crystal & method & remark & xx component of the phonon-limited resistivity tensor at T = 673 K, a direction [uOhm cm] & phonon-limited resistivity at 673 K, yy component, along b [uOhm cm] & electron–phonon-limited resistivity ρzz(673 K) [uOhm cm] & ρxz at 673 K (phonon-limited) [uOhm cm] & direction-averaged phonon-limited resistivity at 673 K [uOhm cm] \\
\hline
monoclinic CoGe & PBEsol + Boltzmann transport & the same calculation in r2SCAN missed its lab check & 117 & 15.9 & 99.6 & 3.00 & 36.8 \\